DFT results

Ca-Tl compound CaTl3 (space group Pm-3m) | r2SCAN meta-GGA | d_NN(Ca–Tl) 3.41 angstrom